First-principles data

We ran revPBE on a freestanding sheet of ordered W₀.₅Mo₀.₅Se₂ (remark: doubtful) and found that its effective mass of electrons is 0.50 m_0.
When orthorhombic PdSe₂ (space group Pbca, #61) is calculated with rev-vdW-DF2 (remark: doubtful: the cell's symmetry or starting geometry may have kept it from a lower structure), the DOS near EF (about ±0.4 eV) is 0.585 states/eV per atom.
We ran DFT (PBE) on ScGaN2 (space group Pna21) and found that its volume per atom is 13.1 A^3/atom.
We ran DFT (PBE) on orthorhombic KLaZr₂O₆ (space group Pmm2, #25) and found that its calculated band-gap energy is 3.16 eV.
We ran DFT (PBE) on a freestanding sheet of NbSeTe and found that its DOS near EF (about ±0.2 eV) is 1.023 states/eV per atom.
When monoclinic Ta₃VO₈ (space group P2/m, #10) is calculated with r2SCAN meta-GGA, the DOS near EF (about ±0.4 eV) is 0.329 states/eV per atom, the spin polarization ratio near the Fermi energy is 42.90 % and the highest spin magnetic moment among all atomic sites is 2.296 μ_B.
We ran MACE-MPA-0 (machine-learned potential) on orthorhombic MnFe₂Co₂ (space group Fmmm, #69) (remark: doubtful: it relaxed to a cell whose proportions differ from the given one's by over 8%) and found that its lowest zone-center optical phonon frequency (negative if imaginary) is 57.17 1/cm.
When monoclinic La₅N₄Sb (space group C2/m, #12) (-0.5% biaxial strain in the (010) plane) is calculated with DFT (PBEsol), the volume per atom is 21.8 A^3/atom.